Calculated properties

## InGaZnO4 (amorphous, low density, 5.53 g/cm³), O atom (neighbours Ga at 1.86 Å (which has 5 O), Zn at 2.08 Å (5 O), In at 2.25 Å (5 O); 3.36 Å from the defect) at an O vacancy holding one H (charge -1; as H on metal; the missing O was bonded to 3 In and 1 Ga; nearest metals Zn at 1.4 Å, In at 1.8 Å, In at 2.3 Å, Ga at 3.0 Å and Ga at 3.5 Å)
LAK ΔSCF on r²SCAN geometries results
remark: not checked against measurements; a learned potential made the glass; metals trap two of the electrons, and in HSE06 such forms are almost never as stable as charge +1; includes a lasting rearrangement of the glass; without the cell's charged background, about 0.2 eV higher per unit of positive charge
O 1s BE shift vs. mean O BE of the defect-free film: -1.28 eV